the reaction Mo(CH2CHCHCH2)3(g) + 3 CH3OH(g) → Mo(s) + 6 C2H4(g) + 3 HCHO(g) by RPBE//rev-vdW-DF2 (remark: this method missed its lab check, putting depositions too far uphill) → ZPE-uncorrected reaction energy (electronic energies only) 1.91 eV, ΔG_rxn (200 °C, each gas at 1 bar) -2.67 eV, ΔG_rxn (300 °C, each gas at 1 bar) -3.51 eV, ΔG_rxn (400 °C, each gas at 1 bar) -4.34 eV
tetragonal Al2Cu (I4/mcm), Fe dissolved, element-rich limits at μi = μi(pure element) or where a vacancy formation energy reaches zero, other compounds neglected by RPBE on r²SCAN geometries (remark: the same calculation in r2SCAN missed its lab check; this route is in doubt) → Cu-rich equilibrium activation enthalpy of diffusion via V_Al, with its most stable site as the zero of energy 2.48 eV, Al-rich equilibrium activation enthalpy of diffusion via V_Al, with its most stable site as the zero of energy 3.39 eV
SiMe4 adsorbed on bare TiN(100), coverage 0.86 per nm², intact by r²SCAN+rVV10 → net charge of the adsorbed species by Bader partitioning -0.06 e, adsorbate-induced work-function shift, Δφ -0.23 eV
NiCp2 adsorbed on bare cubic TaN(100), distorted, coverage 0.65 per nm², intact by rev-vdW-DF2 (remark: the same calculation in r2SCAN+rVV10 missed its lab check; partly dissociated, with a bond stretched by over 18%; the thin slab distorts; the surface is metastable, as it has a lower form) → adsorption energy, negative when adsorption is favourable -2.88 eV
amorphous SiO2 (4.1 OH/nm²), etch step (*O)SiF3 + H2O(g) → *OH + SiF3(OH)(g) (H2O breaking the last Si-O back bond; once the site has reacted with 2 HF), initial bond lengths at one Si site: Si–F 1.56, 1.57, 1.57 Å, Si–O 1.60 Å, cell area 1.45 nm² by HSE06-D3(BJ)//r²SCAN+rVV10 (remark: r2SCAN+rVV10 missed its lab check on barriers; one patch of a glass that a learned potential made; one site of one small amorphous model; the surface is metastable, as it has a lower form) → energy barrier from the adsorbed state 1.16 eV, transition state energy with respect to the separated reactants 0.66 eV, barrier for the reverse step, starting from the adsorbed products 1.00 eV
gas-phase dissociative electron attachment e⁻ + GaMe(OH)2 → GaMe(OH)⁻ + OH by CCSD(T)//ωB97X-D3(BJ) (remark: not checked against measurements) → thermodynamic threshold (T = 0 K) 3.18 eV
wurtzite AlN, mercury replacing aluminum, total magnetization (μB): 1 for q = 0, 0 for q = -1 by HISS (remark: this method missed its lab check) → (-1/0) thermodynamic transition level above the valence band edge 1.59 eV, (-1/0) thermodynamic transition level below the conduction band edge 5.03 eV
the gas-phase dissociation Ir(SiH3)(CO)3 → Ir(SiH3)(CO)2 + CO by B2GP-PLYP-D3(BJ)//ωB97X-D3(BJ) (remark: not checked against measurements) → BDE at 0 K 1.74 eV
anatase TiO2 (I41/amd), Cu on Ti's site, charge +2, spin 5/2, about Cs symmetry, nucleus: Cu with 6 O at 1.93 to 2.01 Å, part of the defect and with the most spin by r²SCAN on HSE06 geometries (remark: transition-metal guests' couplings missed their lab check; a lower, rearranged state exists; much of the isotropic part may be the PAW potential's error; the orbital term is left out, and may be large) → A_iso(⁶³Cu) -126 MHz
Si(100)-2×1:H, with a single H on every dimer atom, reaction Si-H* + SiH2I2 → Si-I* + SiH3I, supercell area of 1.18 nm² by r²SCAN+rVV10 (remark: not checked against measurements) → energy change of reaction from isolated reactants to adsorbed products -0.51 eV, ΔEr for non-interacting reactants going to non-interacting products -0.25 eV, byproduct desorption energy, E_des 0.26 eV
aqueous oxidation of the Si-H bond of Si-H on the dimer of a nine-atom cage cut from Si(100) and capped with H (a cluster model of silicon) by HO2⁻, extra explicit H2O: 3, etchant: 1 mol/L, reaction type: multistep oxidation by ωB97M-V/C-PCM//B3LYP-D4 (remark: this method missed its lab check; probably too high, as this functional overestimates saddles with a long O-O bond) → TS2 free energy relative to the sum of the isolated reactants (H-O forms as Si-H and O-O break with H transfer, T = 25 °C) 85.4 kJ/mol
clean (111) surface of copper, (cyclopentadienyl)tris(dimethylamido)hafnium adsorbed on a full inhibitor layer of 1,2,4-triazole (bound by triazole → C2H2N3* + ½ H2; 5.4 per nm²), less one molecule per cell,, supercell area of 1.48 nm² by optB88-vdW//r²SCAN+rVV10 (remark: not checked against measurements; the inhibitors move aside, over an unknown barrier) → non-dissociative adsorption energy (negative if bound) -1.46 eV
Br adatom on free-standing monolayer 2H-MoS2 by r²SCAN+rVV10 (remark: not checked against measurements) → binding energy of the free neutral atom to the sheet (positive if bound) 0.72 eV
Al(CH3)* → Al* + CH3* on the Al/Sc-terminated Al3Sc(111) surface by harmonic transition-state theory on optB88-vdW//rev-vdW-DF2 (remark: the same calculation in rev-vdW-DF2 missed its lab check on barriers; a stray imaginary mode, so a lower structure may lie near) → log10(kf/s⁻¹) at 200 °C 1.2, log10(kf/s⁻¹) at 300 °C 3.3, log10(kf/s⁻¹) at 400 °C 4.8, log10 of the backward rate constant in site⁻¹ s⁻¹ at 300 °C and unit coverages 6.7
monoclinic HfO2 (P21/c), Ir on Hf's site, net spin 0 μB at charge +1 and 1 μB at charge 0 by DFT-HSE06 (remark: the spin is unsure) → mass-weighted atomic displacement between the relaxed +1 and 0 charge states 3.94 amu^½ Å, maximum atomic displacement between charge states +1 and 0 0.41 Å
the gas-phase dissociative electron attachment e⁻ + RuH → Ru + H⁻ by CCSD(T)//ωB97X-D3(BJ) (remark: not checked against measurements; an atom's spin-orbit lowering may be too small) → thermodynamic threshold (T = 0 K) 1.91 eV
the aqueous cleavage of the Si-N bond of Si(NH2)3-N(SiH3)2 (a cluster model of silicon nitride) by water (helped by HF), 3 further explicit waters, etchant at 1 mol/L, associative path by ωB97M-V/SMD//B3LYP-D4 (remark: this method missed its lab check) → ΔEel(separated reactants → reactant complex) -59.8 kJ/mol, electronic energy of TS1 (Si–O bond formation) relative to the isolated reactants -38.0 kJ/mol, Eel(INT1, adduct) − Eel(separated reactants) -71.8 kJ/mol, electronic energy of TS2 (2 H transfers) relative to the separated reactants -50.5 kJ/mol, electronic energy ΔE of intermediate 2 (adduct) referenced to the free reactants -73.3 kJ/mol, ΔE_elec of the third TS (2 H transfers) relative to the isolated reactants -51.4 kJ/mol
Al(N(CH3)2)2Cp adsorbed on Al/Ni-terminated NiAl(110) by rev-vdW-DF2 → Al–C bond length in the adsorbate 2.09 Å
gas-phase reaction Zr(NMe2)3(acac) → Zr(NMe2)3 + acac, acac: acetylacetonato by a collision-limit estimate on ωB97M(2)//PBE0-D3(BJ) (remark: not checked against measurements) → log10 of the upper limit to the high-pressure-limit rate constant (s⁻¹) at 200 °C -35.3, log10 of the upper limit to the high-pressure-limit rate constant (s⁻¹) at 300 °C -25.5, log10 of the upper limit to the high-pressure-limit rate constant (s⁻¹) at 400 °C -18.6
oxygen vacancy in amorphous In–Ga–Zn–O (In:Ga:Zn = 1:3:2), realization no. 5 of the 168-atom cell by HSE06 (relaxed in HSE06) + transition-state theory with r²SCAN prefactors (remark: a learned potential made the glass; not checked against measurements) → common logarithm of the defect's effective diffusion coefficient in cm² s⁻¹, 100 °C, EF = EC, trapping at charge 0 included -28.1, common logarithm of the defect's effective diffusion coefficient in cm² s⁻¹, 200 °C, EF = EC, trapping at charge 0 included -22.2, common logarithm of the defect's effective diffusion coefficient in cm² s⁻¹, 300 °C, EF = EC, trapping at charge 0 included -18.4, common logarithm of the defect's effective diffusion coefficient in cm² s⁻¹, 400 °C, EF = EC, trapping at charge 0 included -15.7
monoclinic ordered Sc0.125Al0.875N (Cm), ruthenium replacing aluminum, chemically ordered alloy, 2a site, 4 N neighbors, mean bond length 1.91 Å by DD-RSH-CAM (remark: the carriers may be the host's own; a charge may not be stable) → upper limit of the stable charge-state range 3 e
conversion of adsorbed Al(CH3)2BrCl and adsorbed TaBr4 into adsorbed Ta(CH3)Br4 and adsorbed Al(CH3)BrCl on Al-terminated Al3Ta(110) by optB88-vdW//rev-vdW-DF2 (remark: this method puts whole depositions too far uphill) → ΔrE for separately adsorbed species 0.61 eV
wurtzite-type Al0.67Sc0.33N(0001) capacitor with Ti-terminated TiN(111) electrodes at zero bias, 8 cation planes thick, ordered alloy with zigzag chains of the rarer cation, rock-salt TiN strained to fit the film, abrupt single-domain model, with 1/3 N removed for each outermost cation at its top interface, polarized toward the top interface, at the interface that the polarization points away from by r²SCAN+rVV10 (remark: not checked against measurements; the electrode is strained by up to 5.6%) → number of contacts per unit area between film N and electrode Ti atoms 25.3 per nm², shortest distance from a film nitrogen atom to an electrode titanium atom 2.25 Å, average N–Ti contact length (N in the film, Ti in the electrode) 2.31 Å, number of contacts per unit area between film Al and electrode Ti atoms 14.5 per nm², shortest distance from a film aluminum atom to an electrode titanium atom 2.63 Å, average Al–Ti contact length (Al in the film, Ti in the electrode) 2.86 Å
alpha-Al2O3 (R-3c), defect pair of a native oxygen interstitial and silicon replacing aluminum, q = -1 by DFT-r2SCAN → Al Bader charge (one atom, 2.3 Å from the defect center) 2.52 e, Al Bader charge (one atom, 2.7 Å from the defect center) 2.50 e, O Bader charge (one atom, 2.7 Å from the defect center) -1.66 e, O Bader charge (one atom, 3.6 Å from the defect center) -1.67 e, O Bader charge (one atom, 3.7 Å from the defect center) -1.66 e, O Bader charge (one atom, 3.9 Å from the defect center) -1.66 e